Calculated properties

the TlYS2(11-20) surface (space group No. 166) (4.0 Å film) was studied in PBEsol, where its surface energy equals 0.55 J/m2.